Calculated properties

dissociation of Si3H8* into SiH3SiH2* and SiH3* on the Si-terminated Mo3Si(110) slab precovered by CO at 3.0 per nm², slab area 1.35 × 10⁻¹⁴ cm² per cell; rev-vdW-DF2 (remark: this method missed its lab check on clean surfaces' barriers; it may split as it lands); activation barrier relative to the adsorbed reactant 0.47 eV